Computed values

formula; space group; case; functional; remark; formation energy with Fermi level in mid gap [eV]
karrooite (MgTi2O5); Cmcm; Nd on Mg's site, in the growth that favours it most; r2SCAN with HSE06 band edges; further charges may be stable; 0.55
LiHo3Ge2O8F2; C2/c, No. 15; O_F, in the growth that favours it most; r2SCAN with HSE06 band edges; -; 0.45